formula  case  theory  remark  result
diamond(111) with 1 ML of H (one on each surface C atom)  band of the Mo-Cl stretch of Cl bonded to Mo (mixed with the skeletal bend at Mo bonded to C, Cl and two O; one mode per cell) at the reacting site after the step C-H* + MoO2Cl2 → C-MoO2Cl* + HCl, cell area 0.9 nm²  DFT (PBEsol)  the product may have lower forms  average interatomic distance in the bonds that stretch 2.274 Å
bare buckled-dimer Si(100)-p(2×2) surface  band of the N-C stretch of CH2 bonded to C and N (mixed with the rock of CH3 bonded to C; the lower in wavenumber of 2 such; 2 modes per cell) at the reacting site after the step Hf(NEtMe)4 → Hf(NEtMe)3* + NEtMe*, cell area 1.2 nm²  r2SCAN+rVV10  the product may have lower forms  average interatomic distance in the bonds that stretch 1.480 Å; Cartesian IFC between the bonded atoms in the bond direction 15.5 eV/Å²; portion of the band attributable to the stated motion 28 %
(101)-oriented alpha-cristobalite SiO<sub>2</sub> with 4.9 Q3 Si-OH surface sites per nm²  band of the O-H stretch of OH bonded to Hf and Si (one mode per cell) at the reacting site after the step Hf-O-H* + SiH3(NiPr2) → Hf-O-SiH3* + HNiPr2 (earlier: HfCl4 binds at O-H and loses Cl as HCl, then H2O replaces the grafted group's Cl with OH, releasing HCl (three times)), cell area 1.6 nm²  DFT (PBEsol)  the product may have lower forms  average interatomic distance in the bonds that stretch 0.983 Å
hydroxylated rutile SnO2(110), with 4.7 terminal OH and 4.7 bridging OH per nm²  band of the O-H stretch of hydrogen-bonded OH bonded to two Sn (6 modes per cell), cell area 1.3 nm²  r2SCAN+rVV10  -  average interatomic distance in the bonds that stretch 1.008 Å; Cartesian IFC between the bonded atoms in the bond direction 31.0 eV/Å²; d(H···O) 1.71 Å
Ru(0001) with no preadsorbed species  band of the antisymmetric C-H stretch of CH3 bonded to three Ru (one mode per cell) at the reacting site before the step Me* + H* → CH4 (earlier: CH4 dissociates at a bond to H), cell area 1.0 nm²  DFT (PBEsol)  -  average interatomic distance in the bonds that stretch 1.141 Å
AlN(10-10), with one NH2 on each top Al and one H on each top N  band of the symmetric C-H stretch of CH3 bonded to N (one mode per cell) at the reacting site after the step N-H* + Hf(NEtMe)4 → N-Hf(NEtMe)3* + HNEtMe, 0.9 nm² cell  r2SCAN+rVV10  the product may have lower forms  average interatomic distance in the bonds that stretch 1.105 Å
hydroxylated monoclinic HfO<sub>2</sub>(-111) slab carrying 2.3 bridging and 2.3 terminal OH groups per square nanometer  band of the O-H stretch of weakly hydrogen-bonded OH bonded to Hf (one mode per cell) at the reacting site before the step (O)2HfCl2* + H2O → (O)2HfCl(OH)* + HCl (earlier: HfCl4 binds at O-H and loses Cl as HCl, then the grafted group loses Cl as HCl to another O-H), cell area 1.3 nm²  r2SCAN+rVV10  -  average interatomic distance in the bonds that stretch 0.965 Å; Cartesian IFC between the bonded atoms in the bond direction 48.0 eV/Å²; d(H···Cl) 2.53 Å
germanium (100)-(2×1) surface with one OH group and one hydrogen atom per dimer and the groups lined up on one side of the row  band of the antisymmetric Mo-O stretch of O bonded to Mo (mixed with the bend of OH bonded to Ge; one mode per cell) at the reacting site after the step O-H* + MoO2Cl2 → O-MoO2Cl* + HCl, cell area 1.3 nm²  rev-vdW-DF2  the product may have lower forms  average interatomic distance in the bonds that stretch 1.714 Å